| Formula | Space group | System | Theory | Remark | Result |
|---|---|---|---|---|---|
| δ-WC | - | titanium on the tungsten site, 1 in 18 | vdW-DF2 | doubtful: it includes the strain energy of another functional's geometry | energy of substitution -0.2 eV |
| Cu2MnSiS4 | I-42m | neutral Si vacancy, 32-atom cell, from the pure elements | PET-OMat-S (machine-learned potential) | - | defect formation enthalpy ΔH$_{f}$ 3.0 eV |
| MgZrSb2 | P-3m1 | (10-10) surface, 7.1 Å film | LDA | doubtful: it includes the strain energy of another functional's geometry | surface formation energy 1.0 J m⁻² |
| ZrTiSe$_{2}$Te$_{2}$ | - | bromine on the tellurium site (site 4 of 4) in a sheet, 1 in 12 | PBEsol | - | energy of substitution -1.2 eV |
| Y2Se3 | Fddd | (001) surface, 6.0 Å film | PET-MAD-S 1.6 (machine-learned potential) | - | surface formation energy 0.6 J m⁻² |
| KBaHgSb | F$\bar{4}$3m, no. 216 | - | PBEsol | - | cell volume per atom 34 Å³/atom |
| MgYNi$_{2}$Ga$_{2}$ | P$\bar{3}$m1, no. 164 | - | r2SCAN | - | formation enthalpy -0.5 eV/atom |
| Sn$_{3}$Se$_{3}$S | P2$_{1}$/m, no. 11 | 2D slab, 1 layer | HSE06 | - | electron affinity 4.4 eV |
| AgSeO3 | P21/m | sheet, 2 layers | vdW-DF2 | - | computed electronic band gap 0.0 eV |
| ScSeCl | Pmmn, no. 59 | 2D slab, 1 layer | GW (G0W0 from r2SCAN) | - | computed electronic band gap 3.5 eV |
| (100) BiPO$_{4}$ surface | Cmcm, no. 63 | 3.5 Å film | r2SCAN | - | surface formation energy 0.4 J m⁻² |
| Y$_{4}$CuZn$_{2}$Ga | R$\bar{3}$m, no. 166 | - | PBEsol | - | K$_{0}$ 71 GPa |